Calculated properties

| formula | space group | case | functional | remark | result |
|---|---|---|---|---|---|
| Bi2ThO4F2 | C2/c, #15 | - | r2SCAN meta-GGA | - | D_calc 8.80 g/cm³; E_hull (compound itself excluded from the hull) 37 meV per atom; E_coh 5.28 eV atom⁻¹ |
| Hf(TeO3)2 | P21/c, #14 | - | G₀W₀@r2SCAN (with r2SCAN's spin-orbit coupling added) | - | calculated min. direct gap (G0W0, incl. SOC) 5.67 eV; calculated energy of the minimum direct gap above Eg in G₀W₀ with SO coupling 0.00 eV |
| Cu3In2CmO6 | C2/m, #12 | - | r2SCAN+U | - | D_calc 7.17 g/cm³; E_hull (compound itself excluded from the hull) 51 meV per atom |
| TaIr3B4 | P63/m, #176 | - | r2SCAN meta-GGA | - | atomic volume 11 A^3/atom |
| Pd4Ag3Cd | I4/mmm, #139 | - | DFT (PBEsol) | - | shear elastic modulus 42 GPa; Young's modulus E 115 GPa |
| gallium antimonate | Cmmm, #65 | temperature: 300 | r2SCAN meta-GGA | - | lattice thermal conductivity along the most conductive direction at 300 K (BTE, r2SCAN) 44.54 W m-1 K-1; isotope-pure κph at T = 300 K, averaged over directions (BTE, r2SCAN) 33.48 W m-1 K-1; four-phonon scattering rate of heat-carrying phonons normalized to their total rate at 300 K (Boltzmann equation, r2SCAN functional) 4.2 %; thermal-conductivity-weighted median phonon mean free path at 300 K from r2SCAN BTE calculations 60.4 nm; lattice thermal conductivity κa at 300 K from r2SCAN BTE calculations 18.82 W m-1 K-1; κ_lat,b (300 K, BTE, r2SCAN) 35.80 W m-1 K-1 |
| Cs7Li4TlTa4O16 | P1, #1 | - | r2SCANh | without LO-TO splitting | highest phonon wavenumber at q = 0 (without LO–TO splitting) 889 1/cm |
| AlTiCl6 | P-31m, #162 | temperature: 300, grain: 20 | r2SCAN+U+rVV10 | without scattering by spins | phonon thermal conductivity κph in the direction where it is highest, from the Boltzmann equation with r2SCAN+U at 300 K 14.95 W m-1 K-1; average κL at 300 K without isotope scattering (r2SCAN+U, phonon BTE) 5.64 W m-1 K-1; κL along a at 300 K (BTE, r2SCAN+U) 0.79 W m-1 K-1; r2SCAN+U phonon thermal conductivity in the b direction at 300 K from the Boltzmann transport equation 0.79 W m-1 K-1; κph ∥ c (300 K, BTE, r2SCAN with Hubbard U) 14.95 W m-1 K-1 |